Calculated properties

| Formula | Symmetry | System | Functional | Remark | Result |
|---|---|---|---|---|---|
| ordered Mg₀.₇₅Cd₀.₂₅O | Pmn2₁, orthorhombic | - | HSE06 | - | computed widest band gap in the vicinity of the Fermi level 3.742 eV; computed E_LUMO − E_HOMO 3.742 eV |
| La5Cu4Zn | P4/mmm | (110) surface, 7.6 Å film | r²SCAN+D4 | - | computed bandgap energy 0.0 eV |
| Mg₂Rh₅ZnB₂ | P4/mbm, tetragonal | - | AM05 | - | D(E) averaged from about 0.4 eV below to about 0.4 eV above EF 0.353 states/eV per atom |
| CaHgI2 | R-3m | (11-20) surface, 19.7 Å film | N12 | - | ionisation energy 5.5 eV |
| FeRh₅Ga₄ | P4/mmm, tetragonal | (110) face, slab thickness = 4.2 Å | PBEsol | - | E_vac − EF 4.9 eV |
| Sc6CrTe2 | P-62m | I substituting for Te, 1 in 6 | LDA | - | D(E) averaged from about 0.4 eV below to about 0.4 eV above EF 0.847 states/eV per atom |
| WSi2C3 | Imm2 | (100) surface, 4.6 Å film | HSE06 | doubtful: it includes the strain energy of another functional's geometry | surface energy per unit area 1.9 J m-2 |
| Sc₃RhNi₂Sn₃ | - | (10-10) film, ≈13-Å-thick layer, indices in the ordered crystal's lattice basis | HSE06 | - | computed bandgap energy 0.0 eV |
| CaTi2O4-type MgAl₂O₄ | - | Mg-site vanadium, substituted fraction x = 1/10 | Hartree-Fock | - | net magnetic moment of the simulation cell (spin only) 3 μ_B; largest single-site spin moment (m_max) 2.518 μ_B |
| IrNi2 | I4/mmm | (001) surface, 10.3 Å film | rVV10 | - | D(E) averaged from about 0.2 eV below to about 0.2 eV above EF 1.715 states/eV per atom |
| TaWO4 | Pmn21 | - | PBEsol | - | θD from the mean sound velocity 518.4 K |
| BaIrGeO₆ | P312, trigonal | (11-20) face, slab thickness = 7.7 Å | r2SCAN | not the ground state | EA 5.9 eV |
| InAl₂P₂Sb | Cm, monoclinic | P-site Se (Se_P) (next to 2 Al and 2 In), dopant: Se, 8.33% | r2SCAN | - | length of lattice vector a 13.58 Å; lattice parameter b 4.158 Å; c lattice constant 5.851 Å; doped-site bond distance d_avg, averaged over the 4 nearest neighbours 2.634 Å; atomic volume change ΔΩ/Ω0 0.690 % |
| Rb₂TlBr₃ | Immm, orthorhombic | - | PBEsol | - | bulk modulus 16 GPa |
| Ca₃Ni₂Ga₃ | C2/m, monoclinic | (010) face, slab thickness = 6.1 Å | HSEsol | - | computed bandgap energy 0.0 eV |
| 3R-Lu₂CCl₂ | - | sheet, 1 monolayer | HSE06+D3 | - | computed min. direct gap 1.934 eV; hole effective mass (harmonic mean over directions) 0.720 m_0 |
| sudovikovite (PtSe₂) | - | - | HSE06+D3(BJ) | doubtful: it relaxed to a cell whose proportions differ from the given one's by over 8% | D(E) averaged from about 0.4 eV below to about 0.4 eV above EF 0.180 states/eV per atom |
| Ba2PtSi | R3m | (11-20) surface, 4.3 Å film | r2SCAN | - | average nearest-neighbor distance 2.740 Å; film thickness (nucleus to nucleus) 2.566 Å; min. internuclear distance 2.369 Å |
| Fe₂Co₃ | I4/mmm, tetragonal | neutral Fe on the Co site (Fe_Co) (8-fold site), 25 atoms/cell | r2SCAN | - | D(E) averaged from about 0.4 eV below to about 0.4 eV above EF 0.467 states/eV per atom; spin polarisation in the vicinity of the Fermi level -43.98 %; net magnetic moment of the simulation cell (spin only) 55.9 μ_B; largest single-site spin moment (m_max) 2.903 μ_B |
| Zr₃GeO₈ | I-42m, tetragonal | Zr-site Ti (Ti_Zr) (4-fold site), substituted fraction x = 1/6 | DD-RSH-CAM | - | computed widest band gap in the vicinity of the Fermi level 6.087 eV; computed E_LUMO − E_HOMO 6.087 eV |
| Lu₂SiO₅ | P2₁/c, monoclinic | Lu-site Ce (Ce_Lu) (site 2 of 2), substituted fraction x = 1/8 | HSE06 | - | computed E_LUMO − E_HOMO 3.572 eV; net magnetic moment of the simulation cell (spin only) 1 μ_B; largest single-site spin moment (m_max) 0.971 μ_B |
| VF₃ | Pm-3m, cubic | neutral interstitial F (Fᵢ), 32-atom supercell, F-rich conditions | r²SCAN+rVV10 | doubtful: the cell isn't fully relaxed | defect formation energy -0.3 eV |
| In₅AlP₃Sb₃ | Cm, monoclinic | - | HISS | doubtful: the k-mesh, or the interpolation on it, may be too coarse | computed widest band gap in the vicinity of the Fermi level 0.934 eV; computed E_LUMO − E_HOMO 0.934 eV |
| L12-ordered Fe₃Pt | - | Pt-site Sb (Sb_Pt), substituted fraction x = 1/8 | BEEF-vdW | - | D(E) averaged from about 0.4 eV below to about 0.4 eV above EF 1.075 states/eV per atom; spin polarisation in the vicinity of the Fermi level -42.84 %; largest single-site spin moment (m_max) 2.602 μ_B |